crystal, space group, case, functional, volume [Å³ per atom]
CaPb2MoO6, C2/m, -, r2SCAN, 14.2
Tl2H2I3Br, Fmm2, -0.5% biaxial strain in the (001) plane, PBEsol, 30.4
rhombohedral ordered Cd0.5Zn0.5Te, R3m, -, BEEF-vdW, 33.7
tetragonal iron cobalt germanide (Fe3Co4Ge), P4/mmm, P = 8 GPa, PET-OMat-S (machine-learned potential), 11.1
monoclinic zinc cadmium tin oxide (ZnCdSn3O8), Cm, uniaxially strained by +1.5% along [010], PBEsol, 13.1
tetragonal BaAg2SiSe4, I-42m, "biaxial ε∥ = +0.5%, (001) plane", r2SCAN, 26.4
rhombohedral Y2Au3Zn intermetallic, R-3m, -, MACE-MPA-0 (machine-learned potential), 20.6
hexagonal strontium zinc silver phosphide (Sr2ZnAgP2), P-6m2, -, PBEsol, 22.3